Calculated properties

- Fe$_{2}$W$_{4}$O$_{11}$Te$_{2}$ in Cmmm, #65: r2SCAN density 6.93 g/cm3, signed distance to the hull of all other phases (positive above) 59 meV atom⁻¹, cohesive energy 5.84 eV atom⁻¹, electronic DOS g(E$_{F}$) 0.17 per eV per atom
- wurtzite magnesium monosulfide in P6$_{3}$mc, #186: r²SCAN+rVV10 density 2.08 g/cm3, cohesive energy 4.10 eV atom⁻¹ [expt.: MgS (Fm-3m): density = 2.66 g/cm³ (calculated from X-ray cell), cohesive energy = 4 eV per atom (from formation heats)]
- Mg$_{11}$As$_{4}$Se$_{5}$ in C2/m, #12: r2SCAN density 3.19 g/cm3, signed distance to the hull of all other phases (positive above) 32 meV atom⁻¹, cohesive energy 3.25 eV atom⁻¹
- Cs$_{6}$KBi$_{3}$F$_{20}$ in Fmm2, #42: r²SCAN+rVV10 density 4.61 g/cm3, signed distance to the hull of all other phases (positive above) 57 meV atom⁻¹, cohesive energy 3.66 eV atom⁻¹
- Cd$_{3}$SnP$_{2}$Se$_{2}$ in P$\bar{4}$m2, #115: r2SCAN density 5.18 g/cm3, signed distance to the hull of all other phases (positive above) 20 meV atom⁻¹, cohesive energy 2.74 eV atom⁻¹
- AlAsO4 in Cmmm: r2SCAN density 5.13 g/cm3, signed distance to the hull of all other phases (positive above) 11 meV atom⁻¹, cohesive energy 5.14 eV atom⁻¹ [expt.: AlAsO4 (alarsite, P3121): density = 3.32 g/cm³]
- PmNiSi2 in Cmcm: r2SCAN density 6.39 g/cm3, signed distance to the hull of all other phases (positive above) -32 meV atom⁻¹, electronic DOS g(E$_{F}$) 0.39 per eV per atom
- TaSi2 in I4/mmm: r2SCAN density 9.05 g/cm3, signed distance to the hull of all other phases (positive above) 82 meV atom⁻¹, cohesive energy 6.14 eV atom⁻¹, electronic DOS g(E$_{F}$) 0.26 per eV per atom [expt.: TaSi2 (P6222): density = 9.14 g/cm³ (given as specific gravity)]
- NaCo4GeO10 in C2/m: r2SCAN density 4.23 g/cm3, signed distance to the hull of all other phases (positive above) 54 meV atom⁻¹, cohesive energy 4.61 eV atom⁻¹
- Ca$_{4}$GeSe$_{5}$ in P2$_{1}$/m, #11: r²SCAN+rVV10 density 4.12 g/cm3, cohesive energy 4.53 eV atom⁻¹
- BiSc$_{2}$O$_{3}$Cl$_{3}$ in P31m, #157: r²SCAN+rVV10 density 4.61 g/cm3, signed distance to the hull of all other phases (positive above) 164 meV atom⁻¹, cohesive energy 5.17 eV atom⁻¹
- ZnSc$_{5}$Nb$_{6}$O$_{24}$ in P1, #1: r2SCAN density 4.87 g/cm3, signed distance to the hull of all other phases (positive above) 40 meV atom⁻¹, cohesive energy 6.70 eV atom⁻¹
- LaPt3P in P4/nmm: r2SCAN density 13.58 g/cm3, signed distance to the hull of all other phases (positive above) -9 meV atom⁻¹, cohesive energy 6.02 eV atom⁻¹, electronic DOS g(E$_{F}$) 0.37 per eV per atom
- Bi$_{15}$Te$_{22}$ in Cm, #8: r²SCAN+rVV10 density 7.19 g/cm3, signed distance to the hull of all other phases (positive above) 67 meV atom⁻¹, cohesive energy 2.72 eV atom⁻¹, electronic DOS g(E$_{F}$) 0.12 per eV per atom
- Ca$_{2}$Zr$_{3}$O$_{8}$ in P$\bar{1}$, #2: LAK density 4.50 g/cm3
- barium monouranate (BaUO$_{4}$) in Pbcm, #57: r²SCAN+rVV10 density 7.60 g/cm3, signed distance to the hull of all other phases (positive above) -73 meV atom⁻¹, cohesive energy 6.75 eV atom⁻¹ [expt.: density = 7.56 g/cm³ (orthorhombic, 298 K)]